hybrid DFT (HSE06) predicts that Al on Ga's site with added H near the interface of amorphous SiO2 on amorphous InGaZnO4 (0.3 Å into the amorphous InGaZnO4 from interface 1) (remark: one site in one model; not checked against measurements) has an E$_{b}$(H) referenced to H interstitial 6.0 Å inside a-InGaZnO$_{4}$, bound > 0, E$_{F}$ = E$_{V}$ of a-InGaZnO$_{4}$ of 0.17 eV, a H dissociation energy to interstitial H 6.0 Å into a-InGaZnO$_{4}$, E$_{F}$ at mid-gap of a-InGaZnO$_{4}$ of 0.17 eV and a H binding energy relative to interstitial H 6.0 Å into a-InGaZnO$_{4}$, positive if bound, E$_{F}$ at the CBM of a-InGaZnO$_{4}$ of 0.17 eV.